Calculated properties

SiGe (F-43m) with Be on 1.56% of the Si sites (3.7×10²⁰ cm⁻³), ordered alloy, periodic array of neutral dopants, at the undoped r2SCAN lattice, no spin-orbit coupling by TASK on r2SCAN geometries (remark: not checked against measurements) → Fermi level below the valence band edge (undoped host with as many holes in rigid bands) 0.329 eV, density of states at the Fermi level (undoped host with as many holes in rigid bands) 3.6e+21 per eV per cm³
amorphous InZnO_x (In/Zn = 1/2), O atom (of a hydroxyl; neighbours Zn at 2.02 Å (which has 4 O), In at 2.16 Å (5 O), In at 2.34 Å (6 O); H at 1.010 Å; 1.01 Å from the defect) at interstitial H (charge +1; as a hydroxyl; nearest metals Zn at 2.4 Å, Zn at 2.6 Å, Zn at 2.6 Å, In at 2.7 Å and In at 2.8 Å) by LAK with a full core hole on r2SCAN geometries (remark: such values missed their lab check; a learned potential made the glass) → shift of the onset of the O K-edge absorption (relative to the same atom without the defect) 1.64 eV, shift of the centroid of the O K-edge absorption (relative to the same atom without the defect) 1.14 eV
H/Si(110) (1 ML, on-top sites), ordered monolayer of the alkene C10H20 (Si-H* + R-CH=CH2 → Si-CH2CH2R*, R = octyl) by BEEF-vdW on rev-vdW-DF2 geometries (remark: not checked against measurements; a small difference, which magnifies errors) → reaction energy per added molecule (on going from 3.19 to 4.79 per nm², negative if favourable) -1.5 eV
NiSi thermal ALD (allyl(cyclopentadienyl)nickel pulse, then SiH₃Cl pulse) on the Ni/Si-terminated (010) face of NiSi, axes b < a < c, doses: 10 Pa for 2 s then 100 Pa for 10 s, with 5 s purges by a mean-field microkinetic model on rev-vdW-DF2 (worse than guessing on published processes) (remark: this model missed its lab check; growth from the precursor alone may be false; the precursor already loosens a ligand as it lands; the model has no sink for the precursor's carbon, so any that stays limits growth; some by-products' volatility is assumed; saturation is unsure, as dense layers rebuild the surface; no growth of NiSi, with solid SiC favoured; that may be false, as this functional puts deposition too far uphill; not yet steady; a gap in growth may be false, as a full layer can jam in the model) → net Ni growth per cycle (200 °C) 0.030 atoms/nm², net Si growth per cycle (200 °C) 0.059 atoms/nm², net Ni growth per cycle (300 °C) 0.12 atoms/nm², net Si growth per cycle (300 °C) 0.24 atoms/nm²
interstitial F in amorphous In-Ga-O with an In/Ga atomic ratio of 3/1 by HISS (remark: a learned potential made the glass; not checked against measurements; a lower hop is often missed; one hop doesn't show how mobile it is) → standard deviation over sites of the lowest single-hop barrier (charge -1, F moves to another place) 0.49 eV
amorphous In-Ga-Zn oxide (In:Ga:Zn = 3:1:2), In atom (bonded to 5 O; to 6 O without the defect; 3.72 Å from the defect) at an O vacancy with one H 2.0 Å away (charge -1; as H on metal; the missing O was bonded to 3 In; the metals nearest to the vacant site are In at 1.7 Å, In at 1.7 Å, In at 2.2 Å, Ga at 3.6 Å and Ga at 3.6 Å) by r2SCAN meta-GGA (remark: not checked against measurements; a learned potential made the glass; metals trap two of the electrons, and in HSE06 such forms are almost never as stable as charge +1; without the cell's charged background, about 0.2 eV higher per unit of positive charge; with the core hole its sign may differ) → initial-state In 1s binding-energy shift (relative to its element's mean in the defect-free film) 0.12 eV, initial-state In 1s binding-energy shift (relative to the same atom without the defect) -0.07 eV
SiHI2 adsorbed on Si-terminated PtSi(011) (axes b < a < c) precovered with 6.3 I per nm², 1.58 nm² cell by r2SCAN+rVV10//rev-vdW-DF2 (remark: the same calculation in rev-vdW-DF2 missed its lab check on clean surfaces) → formation energy (against HI(g), SiH4(g) and H2(g)) -1.20 eV, change in adsorption energy from the clean surface (positive if weaker) 1.66 eV
the reaction H2* → 2 H* on Al-terminated γ-TiAl(110) precovered with 10.2 CH3 per nm², 1.37 nm² cell by harmonic transition-state theory on optB88-vdW//rev-vdW-DF2 (remark: the same calculation in rev-vdW-DF2 missed its lab check on clean surfaces' barriers; the surface itself rearranges; the layer rearranges into a lower form than its reference; the layer has a lower arrangement that the search missed; counts from the reactant's rearranged layer; may include a further rebuilding of the surface) → log10 of the forward rate constant in s⁻¹ (200 °C) -3.6, log10 of the forward rate constant in s⁻¹ (300 °C) -1.3, log10 of the forward rate constant in s⁻¹ (400 °C) 0.4, log10 of the backward rate constant in s⁻¹ (300 °C, per site at unit coverages) -10.5